First-principles data

We ran r²SCAN+D4 on Sb2Te2S (R-3m) (orbitals: S Sb Te) and found that its computed ΔE (lowest direct gap − fundamental gap, free-standing 1L) is 0.19 eV, its depth of the highest occupied state below the vacuum level in an isolated layer is 5.113 eV, its vacuum level offset ΔE_vac between the two sides of an isolated layer is 0.00 eV, its computed ΔEg (free-standing 1L − bulk) is 0.61 eV and its net sheet magnetisation of a free-standing layer is 0 μB per nm².
We ran r2SCAN meta-GGA on an isolated O impurity in NbTiN₂ (P4/mmm) and found that its enthalpy of solution of O substituting for N is -3.82 eV, its N-site substitutional solution enthalpy of O at solute saturation is 0.34 eV and its change in supercell volume on replacing one nitrogen atom with oxygen is 1.4 Å^3.
We ran r²SCAN+rVV10 on the (011) Pb₂₃GeO₂₄ surface (Amm2) and found that its E_surf is 0.48 J/m2.
We ran r²SCANh on CrLi₈O₆ (P6₃cm) (remark: the magnetic order is undecided) and found that its largest atomic magnetic moment is 1.51 Bohr magnetons, its magnetisation μ0M is 0.00 T and its E(lowest non-FM order) − E(FM) is 0.0 meV per magnetic atom.
When YPd4Al8 (I4/mmm) is calculated with r²SCAN+rVV10, the modulus of elasticity in shear is 81 GPa and the Young's modulus is 202 GPa.
We ran r2SCAN meta-GGA on ScZr2Ni2 (C2/m) and found that its modulus of elasticity in shear is 34 GPa and its Young's modulus is 92 GPa.
We ran r2SCAN meta-GGA on Mg₂Li₂Si₄O₁₁ (P1̄) and found that its total magnetic moment per atom is 0.00 μB per atom.
When YBiO3 (R3c) is calculated with the study of doping limits (r²SCAN, against HSE06's band edges), the lowest Fermi level attainable by p-type doping, referenced to the VBM is 1.21 eV.
We ran HSE06 hybrid DFT on TbVO4 (I41/amd) (remark: 4f levels left out) and found that its computed band gap is 4.49 eV.
When Lu3Ga5O12 (Ia-3d) is calculated with HSE06 hybrid DFT, the HSE06 Fermi surface complexity factor for electrons is 1, the HSE06 conduction-band effective mass in the light-mass direction is 0.33 m0, the maximum eigenvalue of the electron effective mass tensor at the HSE06 level is 0.33 m0, the minimum vertical separation between the two lowest conduction bands near the CBM (HSE06) is 1.61 eV, the assured electron complexity factor (HSE06) is 1 and the assured m*_DOS,e (HSE06) is 0.32 m0.
When Cd₄HgS₅ (R3m) is calculated with HSE06 hybrid DFT, the computed direct band gap is 1.51 eV and the computed energy gap including spin-orbit interaction is 1.50 eV.
When SrAlSiN3 (Cc) is calculated with DD-RSH-CAM with spin-orbit coupling, the computed bandgap difference (lowest direct − fundamental, DD-RSH-CAM) is 0.14 eV.
When ZnSrAsF (P4/nmm) is calculated with r2SCAN meta-GGA, the clamped-ion permittivity ε∞ computed with the r2SCAN functional is 6.85.
We ran HSE06 hybrid DFT on RuGe₅₃ (F4̄3m) and found that its computed band gap is 0.41 eV.
We ran r2SCAN meta-GGA on CuAu-I AlGaAs₂ and found that its formation enthalpy is -0.54 eV/atom.
When AlSe (R-3m) is calculated with vdW-DF3-opt2, the computed band gap is 1.06 eV.
When RhCaNaH₆ (F4̄3m) is calculated with r2SCAN meta-GGA, the formation enthalpy is -0.58 eV/atom.
We ran HSE06 hybrid DFT on Mg2GeSe4 (I-42m) and found that its computed band gap is 3.01 eV. In experiments on Mg2GeSe4 (orthorhombic, Pnma), the band gap is 2.02 eV (single crystal).
We ran r2SCAN meta-GGA on Sc2ZrCo (Pnma) and found that its modulus of elasticity in shear is 31 GPa and its Young's modulus is 83 GPa.
We ran r2SCAN meta-GGA on Zr₂O (P312) and found that its formation enthalpy is -1.96 eV/atom.
When FeZnLuO₄ (R3m) is calculated with HSE06 hybrid DFT, the mean atomic volume is 12.2 Å3/atom.
We ran r²SCAN+rVV10 on In₃PdMg (C2/m) and found that its total magnetic moment per atom is 0.00 μB per atom.
We ran r2SCAN meta-GGA on the (121) Al₄Au₄Sr₃ surface (Immm) and found that its E_surf is 0.77 J/m2.
We ran r²SCAN+rVV10 on the (111) Sc₂CaTe₄ surface (P2/m) and found that its E_surf is 0.44 J/m2.